First-principles data

When spinel cobalt chromite is calculated with derived from the RPA on the spins' coupling (on r²SCAN+U's orbitals), the energy gain of the best antiparallel spin arrangement over parallel alignment in the random phase approximation is 45 meV per magnetic atom.
We ran derived from the RPA on the spins' coupling (on r²SCAN+U's orbitals) on Al2MoF9 in P-3m1 (remark: too small to rank the orders) and found that its energy gain of the best antiparallel spin arrangement over parallel alignment in the random phase approximation is 0.9 meV per magnetic atom.